Simulation summary

CuCdGaS3 in Cm, no. 8 by HSE06 => computed energy band gap 1.42 eV